Computed values

Compound, Symmetry, Case, Theory, c-axis lattice thermal conductivity at room temperature from the Boltzmann transport equation with r2SCAN [W m⁻¹ K⁻¹]
tetragonal zinc germanium nitride, I-42d, temperature: 300, DFT (r2SCAN), 69.30